Computed values

Task: estimate the HSE06 result for Y₂CdCu in P4/mmm, no. 123.
Answer: density of states within about 0.2 eV of the Fermi energy 0.538 states/eV per atom, mean Fermi velocity ⟨v_F⟩ 3.760 10⁵ m/s, polycrystalline shear modulus in the Voigt-Reuss-Hill approximation 32.58 GPa, Hill Young's modulus E_H 83.09 GPa, elastic tensor component C11 110.3 GPa and elastic tensor component C12 26.18 GPa

Task: estimate the SCAN result for CsZn4BiAs2 in P4/mmm (at 1 GPa).
Answer: density of states within about 0.2 eV of the Fermi energy 0.086 states/eV per atom

Task: estimate the MS-PBEl result for NbRuMo in P3m1.
Answer: density of states within about 0.2 eV of the Fermi energy 1.195 states/eV per atom and mean Fermi velocity ⟨v_F⟩ 3.860 10⁵ m/s

Q: What does r²SCAN give for Zn3Ag in P-6m2 (on the lattice of Au3Ag) (remark: doubtful)?
A: The density of states within about 0.2 eV of the Fermi energy is 0.323 states/eV per atom and the mean Fermi velocity ⟨v_F⟩ is 9.827 10⁵ m/s.